crystal  system  theory  remark  result
gaseous MoOBr2  name: dibromooxomolybdenum  B2GP-PLYP-D3(BJ)//ωB97X-D3(BJ)  the singlet is spin-contaminated, so the true gap is probably about twice this  singlet–triplet electronic energy gap (ES − ET) 0.26 eV
SiH3(NiPr2) adsorption complex on hydroxylated wz-ZnO(10-10) (3.0 terminal OH/nm², 3.0 bridging OH/nm², 3.0 H2O/nm²)  coverage 0.75 per nm², intact  HSE06-D3//r²SCAN+rVV10  not checked against measurements; at best metastable, as a reacted form is lower in r2SCAN+rVV10  electronic adsorption energy ΔE_ads, exothermic negative -0.65 eV
*Ta(CH3)3Cl2 + *AlCl3 → *Ta(CH3)3Cl + *AlCl4 on Al-terminated Al3Ta(110)  -  rev-vdW-DF2  this method missed its lab check; an adsorbed state has a lower form, perhaps behind a barrier; the barrier may be too low, as DFT didn't follow the whole path  barrier height from the separately adsorbed reactants 0.49 eV
IrClF5···SiH2ClF product complex formed by gas-phase ligand exchange between IrF6 and SiH2Cl2  quartet  ωB97X-D3(BJ)  -  distance between the Si and F atoms that become bonded in the reaction 1.58 Å; Si–F Mayer BO (bond made in the reaction) 1.17
(10-10) surface of LaCl3  reaction La* + 3 Cl* + Hacac(g) → La vacancy + LaCl2(acac)(g) + HCl(g) at a top La atom (originally bonded to 8 Cl), 1.96 nm² cell  HSE06-D3(BJ)//r²SCAN+rVV10  r2SCAN+rVV10 missed its lab check on which materials etch  energy of the overall reaction per atom removed 4.48 eV
a Si vacancy near the interface of SiO2 on the polar faces of 4H-SiC (model 4)  3.8 Å into the 4H-SiC from interface 2, the C face, (000-1), of 4H-SiC against SiO2, at a site bonded to 4 C  HSE06  one site in one model; shallow levels aren't counted; the defect moves or rebonds away from this site  equilibrium defect charge at EF − EV = 0, referenced to the 4H-SiC valence band 2 e; defect charge state with the Fermi level at the conduction band edge of 4H-SiC -3 e
breakdown of Al(CH3)I2 already adsorbed on copper (111) into AlI2* and CH3*  -  harmonic transition-state theory on optB88-vdW//rev-vdW-DF2  the same calculation in rev-vdW-DF2 missed its lab check on barriers  log10(kf/s⁻¹) at 200 °C -1.1; log10(kf/s⁻¹) at 300 °C 1.2; log10(kf/s⁻¹) at 400 °C 2.8; log₁₀(k_−1/s⁻¹), reverse step, per site with θ = 1 for each reacting adsorbate, T = 300 °C 10.8; reactive sticking coefficient at 300 °C (log10) 0.0
surface step Ti(C2H5)Br3* + H* ⟶ TiBr3* + C2H6* on Al3Ti(110) terminated by Al  -  optB88-vdW//rev-vdW-DF2  the same calculation in rev-vdW-DF2 missed its lab check  barrier height from the separately adsorbed reactants 0.82 eV
amorphous In-Zn oxide (In:Zn = 1:2)  Zn atom (bonded to 5 O; to 4 O without the defect; 3.97 Å from the defect) at interstitial H (charge -1; as a hydroxyl; nearest metals Zn at 2.4 Å, In at 2.4 Å, In at 2.8 Å, Zn at 3.0 Å and In at 3.0 Å)  LAK on r²SCAN geometries  such values missed their lab check; a learned potential made the glass; it may ionize in a larger cell; metals trap two of the electrons, and in HSE06 such forms are almost never as stable as charge +1; the sign means little, as η is near 1  ⁶⁷Zn quadrupolar coupling constant C_Q 21.1 MHz
•Si≡Si3 defect near the HfO2/Si(001) interface  0.6 Å into the Si from interface 1, the upper (001) face of Si against HfO2, total charge +1, reaction: among the atoms of Si-H + H on an anion, a step that breaks Si-H and O-H and forms Si-H and O-H  HISS + transition-state theory with a kT/h prefactor  one path at one site in one model; a more direct path may be much lower; the end differs between HSE06 and r2SCAN; the same calculation in HSE06 missed its lab check  log10 of the reverse-reaction rate per second with zero-point vibrational energy correction, 125 °C -6.4; log10 of the reverse-reaction rate per second with zero-point vibrational energy correction, 400 °C 1.7
I⁻ + WI5 dissociation channel of isolated WI6⁻  -  ωB97M-V//ωB97X-D3(BJ)  not checked against measurements; far from the other functionals  dissociation energy (T = 0 K) 1.95 eV
amorphous HfO2 surface with an OH density of 6.7 nm⁻²  HfCl4 adsorbed on a full inhibitor layer of (dimethylamino)trimethylsilane (bound by SiMe3(NMe2) + H* → SiC3H9* + C2H7N; 2.5 per nm²), less one molecule per cell,, 1.19 nm² cell  transition-state theory on ωB97M-V//r²SCAN+rVV10  not checked against measurements; one patch of a glass that a learned potential made; with estimated vibrations  Arrhenius activation energy for molecular desorption (250 °C) 2.59 eV; log10 of the first-order rate constant for molecular desorption in s⁻¹ at 150 °C -12.7; log10 of the first-order rate constant for molecular desorption in s⁻¹ at 250 °C -6.8; log10 of the first-order rate constant for molecular desorption in s⁻¹ at 350 °C -2.8
amorphous indium zinc oxide (In:Zn = 1:3 in atomic ratio) with interstitial oxygen  at a site where it rests at charge 0 as a peroxide ion, with O bonded to Zn at 1.94 Å, In at 2.17 Å, and O bonded to Zn at 1.98 Å, In at 2.24 Å, In at 2.63 Å  DD-PBE0  a learned potential made the glass; not checked against measurements, and a related check on crystals missed; a single hole may be bound too weakly; one site in one model; includes a lasting rearrangement of the glass  charge-state transition level (-/2-) under the CBM 1.38 eV; charge-state transition level (-/2-) referenced to the VBM 1.46 eV
aqueous cleavage of the Si-O bond of Si(OH)2-O in the ring Si(OH)2O(SiH2O)2 (a cluster model of strained SiO2) by F⁻  3 further explicit waters, etchant at 1 mol/L, associative path  PBE0-D3(BJ)/SMD//B3LYP-D4  this method missed its lab check  effective activation Gibbs energy at 25 °C (maximum rise above the lowest preceding minimum, reactants included) 46.2 kJ/mol; log10(k_Eyring/s⁻¹) per bond at 25 °C with 1 mol/L etchant 4.7
EtI adsorbed on 4H-SiC(0001), with one OH on each top Si atom  coverage 1.02 per nm², intact  rev-vdW-DF2//r²SCAN+rVV10  not checked against measurements; an idealized termination  electronic adsorption energy ΔE_ads, exothermic negative -0.32 eV
transition state of the gas-phase addition Ta((CH3)3CN)(N(CH3)2)3 + H2 → TaH((CH3)3CNH)(N(CH3)2)3  singlet path  ωB97X-D3(BJ)  -  magnitude of the imaginary vibrational frequency 1506 cm-1; internuclear distance R(Ta–H) of the additional bond between the two reactant fragments 1.94 Å; Ta-H Mayer bond order (extra bond between the reactants) 0.33; net Hirshfeld charge on the first reactant moiety 0.06 e
gas-phase reaction GeF3 → GeF2 + F  -  ωB97M-V//PBE0-D3(BJ)  -  bond dissociation enthalpy at 298 K 272.7 kJ/mol; Gibbs free energy change of the reaction at 298 K and 1 bar 234 kJ/mol; Gibbs free energy change of the reaction at 500 K and 1 bar 208 kJ/mol; Gibbs free energy change of the reaction at 700 K and 1 bar 181 kJ/mol
TiO2 in the rutile structure with Ba on 1 of the Ti sites and H on 2 of the interstitial sites in 16 formula units  lowest arrangement found, stress-free, space group P1, the ideal rutile cell's axes a ≤ b, single domain at 0 K and fixed strain  PBEsol  the same calculation in r2SCAN+rVV10 missed its lab check; the rutile cell is partly reconstructed; the rutile cell can't hold a distortion that may lower it; the cell is polar, so this may be a frozen ferroelectric's response; undoped rutile TiO2 comes out much too soft  smallest eigenvalue of the static dielectric tensor 47.5; middle eigenvalue of the static dielectric tensor 105; maximum principal static relative permittivity 147
the reaction SiHN(CH3)2* → SiN(CH3)2* + H* on Si-terminated Mo3Si(110)  -  optB88-vdW//rev-vdW-DF2  not checked against measurements  reaction energy for separately adsorbed reactants and products 0.44 eV
gaseous Mo(EtCp)(CO)2  name: dicarbonyl(ethylcyclopentadienyl)molybdenum  PBE0-D3(BJ)//ωB97X-D3(BJ)  -  ionization energy without geometry relaxation 7.02 eV
gaseous CrOCl  name: chlorooxochromium  B2GP-PLYP-D3(BJ)//ωB97X-D3(BJ)  not checked against measurements; spin-contaminated  ionization energy without geometry relaxation 9.83 eV; EA_vert 1.96 eV; adiabatic electron affinity 2.18 eV; vertical detachment energy (VDE) of the anion 2.20 eV
reaction Al(C2H5)(EtCp)* → Al(EtCp)* + C2H5* on Al/Ir-terminated IrAl(110)  -  r²SCAN+rVV10//rev-vdW-DF2  the same calculation in rev-vdW-DF2 missed its lab check; a much lower path may exist; no saddle was found on the path  top of the proposed energy profile, referenced to the adsorbed reactant 1.23 eV
amorphous Si2N2O with 1.7 NH2, 3.4 OH and 3.4 NH per nm²  reaction N-H* + SiH3Cl → N-SiH3* + HCl, 1.18 nm² cell  rev-vdW-DF2//r²SCAN+rVV10  r2SCAN+rVV10 missed its lab check on barriers; its edge-sharing tetrahedra may be unusually reactive; one patch of a glass that a learned potential made; the saddle may be that of another motion; the slab has a lower form  activation barrier relative to the adsorbed state 0.63 eV; transition-state energy referenced to the reactants at infinite separation 0.24 eV
bare Ge(100) in the p(2×2) buckled-dimer reconstruction  reacted HCl (split into Cl (on Ge) and H (on Ge)), coverage 0.78 per nm²  r²SCAN on r²SCAN+rVV10 geometries  other products may be lower  ΔE_vac (adsorbate-covered minus adsorbate-free surface) 0.25 eV
SiI3N(C(CH3)(NCH3))(CH3) adsorbate on Si-terminated CoSi2(111)  -  r²SCAN+rVV10//rev-vdW-DF2  the same calculation in rev-vdW-DF2 missed its lab check; a lower, chelated state may have been missed  adsorbate binding energy (negative = attractive) -0.87 eV; E_f vs. CH4(g), NH3(g), SiH4(g), HI(g) and H2(g) 1.47 eV
adsorbed CH3CH2CH2 on Si-terminated C54-TiSi2(111)  -  RPBE//rev-vdW-DF2  the same calculation in rev-vdW-DF2 missed its lab check  ΔEf [CH4(g)/H2(g) reference] 2.32 eV
amorphous SiO2 surface with an OH density of 4.1 nm⁻²  reaction [C2F3O2]* + MoO2Cl2 → Cl* + [C2F3O2]MoO2Cl at a full inhibitor layer of CF3COOH (bound by CF3COOH + OH* → C2O2F3* + H2O; 3.4 per nm²), less one molecule per cell,, 1.45 nm² cell  rev-vdW-DF2//r²SCAN+rVV10  not checked against measurements; an unconfirmed saddle; one patch of a glass that a learned potential made; the slab has a lower form  transition-state energy referenced to the reactants at infinite separation 0.92 eV; activation barrier relative to the adsorbed state 1.48 eV
free-standing rs-MgO(100) (bulk space group Fm-3m, thickness of 8 cation layers)  2×2 cell, with 2 HF taken up on each face per 35 Å² cell  one-shot HSE06 on r²SCAN+rVV10 orbitals and geometries  not checked against measurements; sensitive to the arrangement of H; the k-mesh can miss a band edge  mean IE of the two faces 7.38 eV; average electron affinity (EA) of the top and bottom surfaces 1.48 eV; calculated Eg (counting any surface states) 5.9 eV
isolated Cu adatom on Co(0001) whose top layer contains Mo at a fraction of 1/4  -  RPBE  the added element's arrangement is assumed  minimum adatom–Co distance in the ground-state adsorption geometry 2.43 Å; adatom z coordinate at its ground-state site, with the clean surface's topmost atom at z = 0 1.87 Å; Bader charge at the most stable site 0.02 e; Hirshfeld spin moment (absolute value) of the adsorbed atom at its global-minimum adsorption site 0.07 μB
hydrogen-passivated Si0.5Ge0.5(100)-2×1 surface (one H on each dimer atom)  F atom (bonded to Si of the surface; F-surface Si 1.62 Å; one of 2 alike) of reacted ClF3 (split into Cl (on Si) and 3 × F (on Si)), coverage 0.82 per nm²  r²SCAN on r²SCAN+rVV10 geometries  one random arrangement of the alloy; other products may be lower  net Bader charge of the fluorine atom in the ground state -0.87 e; Bader charge on F in the core-hole state, including the charge of the hole -0.07 e; Bader electrons gained by the adsorbate upon core-hole creation (overestimates the charge transfer) 0.17; spread of initial-state F 1s binding-energy shifts over like sites (maximum minus minimum) 0.11 eV
corundum-type Ga2O3  Co at an interstitial site (Co_i)  DD-RSH-CAM  a lower state may be missing; this method missed its lab check on levels  zero-phonon energy for electron capture at a centre of charge +3 3.83 eV; dFC (electron capture, initial charge state +3) 1.11 eV; mean phonon energy ħω for electron capture at q = +3 74 meV; lower-bound estimate of the Huang–Rhys parameter S for electron trapping in charge state +3 15.0; classical electron capture barrier for charge state +3 1.66 eV; luminescence peak if a centre of charge +3 captures an electron radiatively 2.72 eV
NH3 adsorbed on fluorinated rutile GeO2(110) with 5.6 terminal and 5.6 bridging F per nm²  coverage 0.93 per nm², intact  r²SCAN+rVV10  -  E_def(surface) 0.03 eV; E_def(adsorbate) 0.00 eV; ΔE_int of the deformed adsorbate and slab -0.41 eV; Ec^nl contribution to E_ads -0.11 eV; ΔZPE of adsorption 0.06 eV; highest-frequency harmonic mode of the adsorbate 3608 cm-1